CaMg₂AsP [No. 164], m/n superlattice, m = 2, n = 2 by DFT (PBEsol) => ΔE_f -0.95 eV/atom